Simulation summary

At the r2SCAN on r2SCAN+rVV10 geometries level, a surface Hf atom (bonded to 6 O, and to F of the adsorbate; 1.2 Å below the adsorbate-free surface's top heavy atom) beside reacted MoF6 (split into F4Mo (on Hf and O) and 2 × F (on Hf)) on pristine (001) facet of m-HfO$_{2}$ (surface concentration Γ = 0.95 nm⁻²) (remark: the surface is metastable, as it has a lower form; other products may be lower) shows a Bader charge on Hf in the ground state of 2.65 e and a Bader atomic charge q(Hf) in the core-hole final state, hole charge counted of 2.81 e.